When [Bi(C6H5O2)(H2O)6]²⁺(aq) (distorted pentagonal bipyramidal, singlet, ligand bound by 1 phenolic O, protonated at phenolic O; ligand, in any protonation state: catecholate) is calculated with ωB97M-V/SMD//B3LYP-D4 with no outer waters, the intrinsic atomic orbital charge on Bi is 1.82 e, the intrinsic atomic orbital charge on the catecholate ligand is -0.54 e, the mean intrinsic atomic orbital charge per water ligand is 0.12 e and the intrinsic atomic orbital charge on the most positive H is 0.434 e.